DFT results

RuSrRbO$_3$ (C2/m, #12); r2SCAN meta-GGA; E(VB) − E(VB−1) in the spin channel of the valence-band maximum: 0.06 eV